When PdMg2 [Fm-3m, cubic] is calculated with EAM (force field), the G_H is 5.96 GPa, the Young's modulus (Voigt–Reuss–Hill average) is 17.14 GPa, the elastic constant C11 is 55.38 GPa, the elastic constant C12 is 41.44 GPa, the elastic constant C44 is 5.36 GPa and the ν_H is 0.438.
We ran MACE-MPA-0 (machine-learned potential) on VSiC2 [P3m1, trigonal] (under uniaxial strain of -0.5% in the [11-20] direction) and found that its cell volume per atom is 11 Å³/atom.
When Ag3ZnCd6Sr [Amm2, orthorhombic] (under 6 GPa) is calculated with DFT-HSE06, the calculated E_gap is 0.0 eV.
When ordered Cu2GeTe0.5S0.5Se2 [Cm, monoclinic] (-1% isotropic strain within the (010) plane) is calculated with HSE12, the calculated E_gap is 1.3 eV.